Q: What does r²SCAN+rVV10 give for polar orthorhombic (Pca21) HfO2 ((011) film at -2% biaxial strain)?
A: The mean Bader charge of Hf is 2.73 e and the mean Bader charge of O is -1.36 e.